Calculated properties

According to DFT-r2SCAN, a Zn atom (bonded to 4 O at 1.94 to 2.03 Å) in amorphous 1:4:1 indium-gallium-zinc oxide (defect-free, quenched sample 6) (remark: such values missed their lab check; a learned potential made the glass) has a ⁶⁷Zn quadrupole coupling constant (C_Q) of -18.5 MHz and an electric-field-gradient (EFG) asymmetry η of 0.47.

According to DFT-r2SCAN, a Zn atom (with a share of the trapped electrons; neighbours O at 1.94, 2.01 and 2.02 Å; nearest metal Ga at 2.44 Å; 1.58 Å from the defect) at an O vacancy holding one H (charge -1; as H on metal; the missing O was bonded to 2 In and 1 Ga; nearest metals Zn at 1.6 Å, Ga at 1.7 Å, In at 2.3 Å, In at 2.5 Å and In at 3.7 Å) in amorphous 1:2:1 indium-gallium-zinc oxide (remark: such values missed their lab check; a learned potential made the glass; metals trap two of the electrons, and in HSE06 such forms are almost never as stable as charge +1; the sign means little, as η is near 1) has a ⁶⁷Zn quadrupole coupling constant (C_Q) of 18.3 MHz and an electric-field-gradient (EFG) asymmetry η of 0.89.

At the HSE06 on r2SCAN geometries level, a Zn atom (bonded to 3 O at 1.84 to 1.97 Å) in a-InZnO (In:Zn = 1:5) (defect-free, quenched sample 6) (remark: such values missed their lab check; a learned potential made the glass) shows a ⁶⁷Zn quadrupole coupling constant (C_Q) of 52.4 MHz.

At the DFT-r2SCAN level, a Zn atom (bonded to 4 O; 3.82 Å from the defect) at an O vacancy (charge 0; the missing O was bonded to 2 In and 2 Zn; nearest metals In at 1.5 Å, In at 2.0 Å, Zn at 2.5 Å, Zn at 2.9 Å and Zn at 3.0 Å) in a-InZnO (In:Zn = 1:3) (remark: such values missed their lab check; a learned potential made the glass; includes a lasting rearrangement of the glass) shows a ⁶⁷Zn quadrupole coupling constant (C_Q) of 14.9 MHz and an electric-field-gradient (EFG) asymmetry η of 0.38.

At the DFT-r2SCAN level, a Zn atom (bonded to 4 O; 3.10 Å from the defect) at interstitial H (charge -1; as H on metal; nearest metals In at 1.8 Å, In at 2.1 Å, In at 2.4 Å, Zn at 3.0 Å and Zn at 3.1 Å) in a-InZnO (In:Zn = 2:1) (remark: such values missed their lab check; a learned potential made the glass; usually not the lowest form at this charge) shows a ⁶⁷Zn quadrupole coupling constant (C_Q) of 16.5 MHz and an electric-field-gradient (EFG) asymmetry η of 0.62.

According to HSE06 on r2SCAN geometries, a Zn atom (bonded to 4 O at 1.94 to 2.10 Å) in a-GaZnO (Ga:Zn = 2:1) (defect-free, quenched sample 5) (remark: such values missed their lab check; a learned potential made the glass) has a ⁶⁷Zn quadrupole coupling constant (C_Q) of 34.3 MHz.

According to DFT-r2SCAN, a Zn atom (bonded to 5 O; to 4 O without the defect; 3.97 Å from the defect) at interstitial H (charge -1; as H on metal; nearest metals Zn at 1.6 Å, Zn at 1.7 Å, Ga at 3.2 Å, Ga at 3.2 Å and Ga at 3.5 Å) in a-GaZnO (Ga:Zn = 1:1) (remark: such values missed their lab check; a learned potential made the glass; usually not the lowest form at this charge; includes a lasting rearrangement of the glass) has a ⁶⁷Zn quadrupole coupling constant (C_Q) of -20.8 MHz and an electric-field-gradient (EFG) asymmetry η of 0.87.

At the DFT-r2SCAN level, a Zn atom (bonded to 4 O; 3.68 Å from the defect) at an O vacancy holding one H (charge -1; as H on metal; the missing O was bonded to 1 Ga and 3 Zn; nearest metals Ga at 1.6 Å, Zn at 1.7 Å, Zn at 2.1 Å, Zn at 2.2 Å and Zn at 3.0 Å) in a-GaZnO (Ga:Zn = 1:5) (remark: such values missed their lab check; a learned potential made the glass; it may ionize in a larger cell; metals trap two of the electrons, and in HSE06 such forms are almost never as stable as charge +1) shows a ⁶⁷Zn quadrupole coupling constant (C_Q) of 16.6 MHz and an electric-field-gradient (EFG) asymmetry η of 0.62.

According to DFT-r2SCAN, a Zn atom (bonded to 4 O; 2.78 Å from the defect) at interstitial H (charge -1; as H on metal; nearest metals Zn at 1.7 Å, Zn at 1.8 Å, Zn at 2.8 Å, Zn at 3.0 Å and In at 3.0 Å) in amorphous 1:1:2 indium-gallium-zinc oxide (remark: such values missed their lab check; a learned potential made the glass; usually not the lowest form at this charge; the sign means little, as η is near 1) has a ⁶⁷Zn quadrupole coupling constant (C_Q) of -16.7 MHz and an electric-field-gradient (EFG) asymmetry η of 0.97.

At the DFT-r2SCAN level, a Zn atom (bonded to 4 O; 3.25 Å from the defect) at an O vacancy holding one H (charge +1; as H on metal; the missing O was bonded to 1 Ga and 3 Zn; nearest metals Zn at 1.7 Å, Zn at 2.3 Å, Zn at 2.5 Å, Zn at 2.6 Å and Ga at 3.3 Å) in a-GaZnO (Ga:Zn = 1:2) (remark: such values missed their lab check; a learned potential made the glass; includes a lasting rearrangement of the glass) shows a ⁶⁷Zn quadrupole coupling constant (C_Q) of -14.0 MHz and an electric-field-gradient (EFG) asymmetry η of 0.40.

At the HSE06 on r2SCAN geometries level, a Zn atom (bonded to 4 O at 1.89 to 2.03 Å) (the lower in coupling of 2 such) in a-InZnO (In:Zn = 1:2) (defect-free, quenched sample 7) (remark: such values missed their lab check; a learned potential made the glass) shows a ⁶⁷Zn quadrupole coupling constant (C_Q) of -18.1 MHz.

At the HSE06 on r2SCAN geometries level, a Zn atom (bonded to 4 O; 2.78 Å from the defect) at interstitial H (charge -1; as H on metal; nearest metals In at 1.8 Å, In at 1.9 Å, Zn at 2.8 Å, Ga at 2.9 Å and Zn at 3.2 Å) in amorphous 5:1:3 indium-gallium-zinc oxide (remark: such values missed their lab check; a learned potential made the glass; usually not the lowest form at this charge) shows a ⁶⁷Zn quadrupole coupling constant (C_Q) of -20.1 MHz.